amorphous SiO2 with 4.1 OH per nm², C atom (in a molecule with no bond to the surface; bonded to H and 2 C; one of 5 alike) of intact adsorbed PhSH, coverage 0.69 per nm² | HSE06 ΔSCF on r²SCAN+rVV10 geometries (remark: not checked against measurements; one small patch, and a learned potential made the glass; the surface is metastable, as it has a lower form) | core-level C 1s binding-energy shift (relative to C bonded to H and 2 C in gaseous PhSH, a mean over 5 such atoms): -0.66 eV